Simulation summary

When RuCsO3 (space group R-3m) is calculated with MACE-MPA-0 (machine-learned potential), the formation energy per atom is -1.24 eV/atom.
When Rh5Mo (space group Cmmm) is calculated with SevenNet-l3i5 (machine-learned potential), the formation energy per atom is -0.14 eV/atom.
When Al6K (space group Pm-3m) is calculated with r2SCAN meta-GGA, the cell volume per atom is 34.6 Å³/atom.
We ran LAK on alpha-nitrogen (space group Pa-3) (starting from the Pa-3 structure) (remark: doubtful: it includes the strain energy of another functional's geometry) and found that its total-energy difference E − E_R-3c is -0.49 meV atom⁻¹.